At the r2SCAN level, HfFeB4 in Pbam shows a size of the spin moment per iron atom with spin-orbit interaction included of 1.12 μ_B.

At the r2SCAN level, Sc4RhZn2Al in R-3m shows a principal component of the electric field gradient at the aluminum site of -0.79 ×10²¹ V/m², an asymmetry parameter η of the Al EFG tensor of 0.00, a magnitude of the Al quadrupole coupling constant of 2.80 MHz and a highest nuclear quadrupole resonance frequency of aluminum of 0.839 MHz.